Calculated properties

crystal & space group & functional & average energy of the polar longitudinal-optic modes [meV] \\
\hline
As2Se3 & P-3m1 & r²SCAN+rVV10 and r²SCAN & 21 \\
Ca₂SrBN₃ & P4/mmm & r2SCAN meta-GGA & 56 \\
Ag₂Y₂Te₃Se & Cm & r²SCAN+rVV10 and r²SCAN & 22 \\
Al₂Mg₂BaN₄ & Cm & r2SCAN meta-GGA & 62 \\